DFT results

formula & system & theory & remark & transition-state level on the energy profile, with the gas-phase reactant as zero [eV] \\
\hline
decomposition of surface-bound Ir(CH2CHCH2)3 to surface-bound Ir(CH2CHCH2)2(CH2CHCH) and H on Ir(211) already carrying 5.5 H adatoms per nm² & supercell area of 1.82 nm² & rev-vdW-DF2 & this method missed its lab check on clean surfaces' barriers; the barrier may be too high, as the path starts above the reactants' lowest state; any barrier to entering the layer is left out & -3.02 \\
loss of one H atom from adsorbed CH3CH(CH3)OH to the Mo(110) surface, leaving CH3CH(CH3)O* and H*, at a fluorine precoverage of 10.7 atoms per nm² & supercell area of 1.12 nm² & optB88-vdW//rev-vdW-DF2 & the same calculation in rev-vdW-DF2 missed its lab check on clean surfaces' barriers; the layer has a lower arrangement that the search missed; the barrier may be too high, as the path starts above the reactants' lowest state; any barrier to entering the layer is left out & -0.73 \\